Calculated properties

1. orthorhombic K₂TeS₂ (space group Cmc2₁, no. 36): HISS polycrystalline shear wave velocity 1.743 km/s, θD from the mean sound velocity 186.5 K
2. tetragonal Ni₂AuAg₃ (space group P4/mmm, no. 123): PBEsol polycrystalline shear wave velocity 1.871 km/s, θD from the mean sound velocity 257.3 K
3. W3Si5Ge (space group C2): PBEsol polycrystalline shear wave velocity 3.776 km/s, θD from the mean sound velocity 522.2 K
4. monoclinic K₂GaBiO₄ (space group P2/m, no. 10): PBEsol polycrystalline shear wave velocity 2.628 km/s, θD from the mean sound velocity 356.6 K
5. cubic Li₈Po₃Te (space group Pm-3m, no. 221): PET-MAD-S 1.6 (machine-learned potential) polycrystalline shear wave velocity 1.911 km/s, θD from the mean sound velocity 216.7 K
6. tetragonal Ga₄SiGeS₂ (space group I-4, no. 82): MACE-MPA-0 (machine-learned potential) polycrystalline shear wave velocity 2.470 km/s, θD from the mean sound velocity 292.5 K
7. monoclinic Zn₄CdS₂Te₃ (space group Cm, no. 8): PBEsol polycrystalline shear wave velocity 2.122 km/s, θD from the mean sound velocity 240.8 K
8. Mn5Ge (space group P-3m1): HSE06 polycrystalline shear wave velocity 2.272 km/s, θD from the mean sound velocity 294.8 K
9. monoclinic Sc₂InAlN₄ (space group C2/m, no. 12): BEEF-vdW polycrystalline shear wave velocity 4.674 km/s, θD from the mean sound velocity 689.8 K
10. orthorhombic Ca₂Zn₄AlGa₃ (space group C222, no. 21): PET-OMAD-S (machine-learned potential) polycrystalline shear wave velocity 2.572 km/s, θD from the mean sound velocity 322.5 K
11. ScPO4 (space group Cmmm): PBEsol polycrystalline shear wave velocity 5.591 km/s, θD from the mean sound velocity 873.1 K
12. rhombohedral Ti₂Cu₃Ga (space group R-3m, no. 166): PBEsol polycrystalline shear wave velocity 3.272 km/s, θD from the mean sound velocity 455.0 K
13. rhombohedral Nb₂WB₆ (space group R-3m, no. 166): HISS polycrystalline shear wave velocity 4.821 km/s, θD from the mean sound velocity 767.6 K
14. CsAcSeS (space group P2/m): PET-OMat-S (machine-learned potential) polycrystalline shear wave velocity 1.794 km/s, θD from the mean sound velocity 177.4 K
15. triclinic Sc₄Te₅S (space group P-1, no. 2): PET-OMAD-S (machine-learned potential) polycrystalline shear wave velocity 2.458 km/s, θD from the mean sound velocity 270.5 K
16. monoclinic Sn₅GeSi₄C₂ (space group Cm, no. 8): PET-OMAD-S (machine-learned potential) polycrystalline shear wave velocity 2.737 km/s, θD from the mean sound velocity 326.7 K
17. monoclinic LaHf₂Zn₃In₆ (space group C2/m, no. 12): PBEsol polycrystalline shear wave velocity 2.250 km/s, θD from the mean sound velocity 270.8 K
18. rhombohedral Mg₂HfTiO₆ (space group R3, no. 146): MACE-MPA-0 (machine-learned potential) polycrystalline shear wave velocity 3.788 km/s, θD from the mean sound velocity 561.1 K
19. monoclinic Ca₂Fe₃CoSi₂P₂ (space group C2, no. 5): MACE-MPA-0 (machine-learned potential) polycrystalline shear wave velocity 4.041 km/s, θD from the mean sound velocity 541.7 K
20. NbPd (space group Pmma): PBEsol polycrystalline shear wave velocity 2.573 km/s, θD from the mean sound velocity 343.5 K
21. monoclinic NaAg₃Sr₂S₄ (space group Cm, no. 8): PBEsol polycrystalline shear wave velocity 2.334 km/s, θD from the mean sound velocity 277.9 K
22. Mg2SiTe2Se2 (space group Fmm2): vdW-DF polycrystalline shear wave velocity 1.825 km/s, θD from the mean sound velocity 189.7 K
23. tetragonal Na₂Li₂Cl₃Br (space group P4/mmm, no. 123): BEEF-vdW polycrystalline shear wave velocity 2.657 km/s, θD from the mean sound velocity 315.3 K
24. monoclinic Cu₂Ga₂SSe₃ (space group C2, no. 5): PBEsol polycrystalline shear wave velocity 2.457 km/s, θD from the mean sound velocity 298.3 K
25. SiPtO4 (space group P2/m): PBEsol polycrystalline shear wave velocity 3.789 km/s, θD from the mean sound velocity 598.8 K
26. monoclinic K₆PbGeSe₆ (space group Cm, no. 8): PBEsol polycrystalline shear wave velocity 1.563 km/s, θD from the mean sound velocity 162.4 K
27. Ag2Al2SO3 (space group Pc): MACE-MPA-0 (machine-learned potential) polycrystalline shear wave velocity 2.237 km/s, θD from the mean sound velocity 303.7 K
28. monoclinic Cs₄BiSb₃N₄ (space group Cm, no. 8): PET-OMAD-S (machine-learned potential) polycrystalline shear wave velocity 0.911 km/s, θD from the mean sound velocity 89.89 K
29. orthorhombic Zn₄SSe₂Te (space group Pmm2, no. 25): PBEsol polycrystalline shear wave velocity 2.320 km/s, θD from the mean sound velocity 272.2 K
30. orthorhombic Mg₂Cd₃S₄Se (space group Imm2, no. 44): PBEsol polycrystalline shear wave velocity 2.058 km/s, θD from the mean sound velocity 237.7 K
31. trigonal In₄Al₂PAs₅ (space group P3m1, no. 156): PBEsol polycrystalline shear wave velocity 2.477 km/s, θD from the mean sound velocity 278.3 K
32. MgHg2MnTe4 (space group P-4m2): PBEsol (remark: not the ground state) polycrystalline shear wave velocity 1.407 km/s, θD from the mean sound velocity 147.1 K